At the harmonic transition-state theory on RPBE//rev-vdW-DF2 level, the reaction Ru(EtCp)2* → Ru(EtCp)* + (EtCp)* on Ru(10-15) precovered with 1.2 (EtCp) per nm² (1.69 nm² cell) (remark: the barrier may be far too high, as the path may not begin at the reactant's lowest pose; may be too fast, as any rise to the separated fragments isn't counted) shows a log10 of the reaction probability per collision from the gas (300 °C, if the layer doesn't block it) of -10.0.
At the r²SCAN level, a Zn atom (bonded to 3 O; to 4 O without the defect; 1.89 Å from the defect) at an O vacancy holding one H (charge -1; as H on metal; the missing O was bonded to 1 In and 3 Zn; nearest metals In at 1.5 Å, Zn at 1.8 Å, Zn at 1.9 Å, Zn at 2.2 Å and In at 3.3 Å) in amorphous In-Zn-O with In:Zn = 1:3 (remark: such values missed their lab check; a learned potential made the glass; it may ionize in a larger cell; metals trap two of the electrons, and in HSE06 such forms are almost never as stable as charge +1) shows a quadrupole coupling C_Q of ⁶⁷Zn of 17.0 MHz and a field-gradient asymmetry η of 0.44.
At the DD-r2SCAN level, a N-for-O substitution neighboring a Mg-for-Zn substitution in ZnGaInO$_4$ (space group P2/m, no. 10) (with its cations ordered, on the O site with 2 Ga + 2 Zn neighbours at a mean 2.03 Å, net spin 1 μB at charge 0 and 0 μB at charge -1) (remark: the pair isn't bound at some charges; such values missed their lab check) shows a relaxation energy (charge 0, from the geometry of charge -1) of 1.27 eV, a Huang Rhys factor (charge 0, from the geometry of charge -1) of 37, an effective phonon energy (charge 0, along the 0/-1 configuration coordinate) of 30 meV, a relaxation energy (charge -1, from the geometry of charge 0) of 1.28 eV, a Huang Rhys factor (charge -1, from the geometry of charge 0) of 36 and an effective phonon energy (charge -1, along the 0/-1 configuration coordinate) of 31 meV.
According to r²SCAN, a Ga atom (neighbours O at 1.81, 1.84, 1.84 and 1.89 Å; nearest metal Zn at 2.87 Å; 3.58 Å from the defect) at interstitial H (charge +1; as a hydroxyl; nearest metals Zn at 2.4 Å, Ga at 2.4 Å, Ga at 2.6 Å, Zn at 2.6 Å and Ga at 2.8 Å) in amorphous Ga-Zn oxide (Ga:Zn = 2:1) (remark: not checked against measurements; a learned potential made the glass; includes a lasting rearrangement of the glass; without the cell's charged background, about 0.2 eV higher per unit of positive charge; with the core hole its sign may differ) has an initial-state Ga 1s binding-energy shift (relative to its element's mean in the defect-free film) of 0.11 eV and an initial-state Ga 1s binding-energy shift (relative to the same atom without the defect) of 0.27 eV.